First-principles data

Formula	Space group	System	Method	Result	experimental value
Mo2S2SeTe	P3m1	-	rVV10	lowest zone-centre optic mode frequency (negative when imaginary) 15.35 1/cm	-
GaScN$_2$	No. 156	-	DFT (PBE)	lowest zone-centre optic mode frequency (negative when imaginary) 143.6 1/cm; ε$_∞$ (isotropic average) 6.607; polarization-averaged long-wavelength refractive index 2.571; signed birefringence (n$_ε$ − n$_ω$) -0.050	-
wurtzite gallium(III) nitride	-	+2% biaxial strain in the (0001) plane	DFT (PBE)	lowest zone-centre optic mode frequency (negative when imaginary) 137.6 1/cm; ε$_∞$ (isotropic average) 6.233; polarization-averaged long-wavelength refractive index 2.497	unstrained GaN (hexagonal, P63mc): electronic permittivity = 5.35 (298 K); unstrained GaN (wurtzite, P63mc): refractive index = 2.4 (at 555 nm, 300 K)
In$_4$AsSb$_3$	No. 215	on the lattice of Ga4AsSb3	PET-OMat-S (machine-learned potential)	lowest zone-centre optic mode frequency (negative when imaginary) -44.32 1/cm	-